First-principles data

1. Zr2CoNiPd2Ge3 [Amm2]: DFT-r2SCAN density 8.698 g/cm3, mean NN distance 2.502 angstrom, a-axis length 4.006 angstrom, b lattice parameter 10.49 angstrom, cell length c 6.637 angstrom, average distance d_avg from Pd to the 10 nearest atoms 2.729 angstrom
2. Al3As2InP2 [No. 25]: DFT-HSE06 density 3.707 g/cm3, mean NN distance 2.421 angstrom, a-axis length 4.002 angstrom, b lattice parameter 8.035 angstrom, cell length c 5.677 angstrom, average distance d_avg from Al to the 4 nearest atoms 2.421 angstrom